r2SCAN+rVV10 run on carbon [P63/mmc], graphitic lattice, stretched along [2-1-10], otherwise stress-free finished: gap between the layers (at 37.5% tensile strain) = 3.173 Å
r2SCAN+rVV10 run on tin(IV) sulfide [P-3m1], 1T, tensile strain along [0001] with all other stresses allowed to relax finished: gap between the layers (at 0% tensile strain) = 3.029 Å, gap between the layers (at 1% tensile strain) = 3.085 Å, gap between the layers (at 2.5% tensile strain) = 3.169 Å, gap between the layers (at 5% tensile strain) = 3.313 Å, gap between the layers (at 7.5% tensile strain) = 3.459 Å, gap between the layers (at 8.8% tensile strain) = 3.532 Å
r2SCAN+rVV10 run on antimony(III) telluride [R-3m], tetradymite structure, (0001)[2-1-10] shear, other stresses relaxed finished: gap between the layers (at 0% shear strain) = 2.976 Å, gap between the layers (at 1.4% shear strain) = 2.979 Å, gap between the layers (at 2.4% shear strain) = 2.997 Å, gap between the layers (at 3% shear strain) = 3.012 Å, gap between the layers (at 3.5% shear strain) = 3.020 Å, gap between the layers (at 4.4% shear strain) = 3.048 Å